According to r2SCAN, Sc2ZrCoCu2Al3 (space group No. 38) has a lattice constant a of 3.966 Å, a lattice constant b of 11.40 Å, a lattice constant c of 6.485 Å, a density of 5.078 g/cm³, a mean distance to the nearest neighbour of 2.565 Å and a mean distance from Sc to its 15 nearest neighbours of 3.059 Å.

At the PBEsol+DMFT level, RuCoGa2 (space group No. 225) shows a largest lasting moment of a d shell in the paramagnet of 0.148 μB, a largest instantaneous moment of a d shell of 1.418 μB and a mass enhancement of the quasiparticles of 1.312.